[DFT (PBEsol)] Al2B3N4P in #8, neutral V_N defect (next to 4 B), 30 atoms per supercell, pure elements as reference: E_form = 4.68 eV
[DFT (PBEsol)] HfZrW2N4O4 in P1: average distance d_avg from Zr to the 7 nearest atoms = 2.164 Å
[DFT (PBE)] (11-20) AlBAs2 surface in #160, thickness t = 5.6 Å: mean NN distance = 2.168 Å, separation of the film's two opposite outermost atomic planes = 4.517 Å, minimum interatomic distance = 2.059 Å
[DFT (r2SCAN)] HfZr2TiN4 in R3m, neutral Zr-on-Ti antisite, 32-atom cell: density of electronic states g(E) within roughly 0.4 eV on either side of the Fermi level = 0.326 states/eV per atom
[DFT (PBE)] LaAgCu in P-6m2, (11-20) surface, 4.6 Å film: density of electronic states g(E) within roughly 0.2 eV on either side of the Fermi level = 1.081 states/eV per atom
[DFT (r2SCAN)] AlPS4 in I-4: cell length a = 5.591 Å, lattice parameter c = 8.709 Å
[revPBE] TiSiO4 in I41md, (110) surface, 4.4 Å film: electron affinity = 4.44 eV
[DFT (PBEsol)] (010) Pt5NiSi3 surface in #38, thickness t = 22.5 Å: mean NN distance = 2.384 Å, separation of the film's two opposite outermost atomic planes = 20.89 Å, minimum interatomic distance = 2.295 Å
[LAK] (100) RbTlO surface in #129, thickness t = 12.7 Å: ionisation energy = 3.65 eV
[DFT (PBEsol)] (11-20) AgRu surface in #187, thickness t = 6.7 Å: density of electronic states g(E) within roughly 0.2 eV on either side of the Fermi level = 1.006 states/eV per atom
[DFT (PBE)] monoclinic ZrO2 in P21/c, (001) surface, 10.6 Å film (remark: doubtful: the cells may differ in a second way, such as a distortion that only some of them made, so their differences needn't come from the stated change): ionisation energy = 7.11 eV
[PET-OMat-S+D3(BJ) (machine-learned potential)] SnSi3C4 in #215: K0 = 188 GPa
[LDA+SOC] InAlN2 in #156, C_N defect (next to 1 Al and 3 In), dopant: C, 25%: calculated HOMO-LUMO energy gap ΔEHL = 0.000 eV
[DFT (LDA)] bismuth oxytelluride (Bi2O2Te) in #139, neutral V_Bi defect, 25 atoms per supercell, pure elements as reference: E_form = 3.20 eV
[CHGNet 0.3.0 (machine-learned potential)] (100) WIrO4 surface in #113, thickness t = 9.2 Å: surface energy = 0.89 J/m²
[HSE06@PBE] (11-20) GaAlN2 surface in #156, thickness t = 7.9 Å: calculated Eg^dir = 3.265 eV
[MACE-MPA-0 (machine-learned potential)] (11-20) SrZrO2 surface in #160, thickness t = 5.5 Å: surface energy = 0.46 J/m²
[DFT (LDA)] MnFeNi2 in #119: net magnetization = 1.88 μB/atom
[DFT (r2SCAN)] GeSi5 in Imm2: cell length a = 3.872 Å, cell length b = 11.61 Å, lattice parameter c = 5.471 Å
[rev-vdW-DF2] 2H-MoTe2 in P63/mmc, under -2% of biaxial strain in the (0001) plane: cell length a = 3.463 Å, lattice parameter c = 14.21 Å [experimental value: unstrained MoTe2 (2H, P63/mmc): a = 3.519, c = 13.964 Å (slightly Te-deficient, MoTe2-x with x 0.01 to 0.1)]
[SevenNet-l3i5 (machine-learned potential)] ThAsTe in #129: G_Hill = 23.58 GPa, isotropic Young's modulus in the Voigt–Reuss–Hill (VRH) scheme = 63.32 GPa, elastic stiffness coefficient c11 = 98.26 GPa, elastic stiffness coefficient c12 = 53.69 GPa, elastic stiffness coefficient c13 = 52.03 GPa, elastic stiffness coefficient c33 = 92.97 GPa
[DFT (LDA)] CSi7 in R3m, (11-20) surface, 7.3 Å film (remark: doubtful: it includes the strain energy of another functional's geometry): surface energy = 1.30 J/m²
[PET-OMat-S (machine-learned potential)] SnSSe in #109, neutral H_i defect, 24 atoms per supercell, pure elements as reference: E_form = 0.26 eV
[DFT (PBEsol)] (100) Co2ZrSi2 surface in #139, thickness t = 3.7 Å: vacuum work function = 4.72 eV